Computed values

Q: What does rVV10+SOC give for Rh3Cr (#221)?
A: The net magnetic moment μ is 0.31 Bohr magnetons per atom.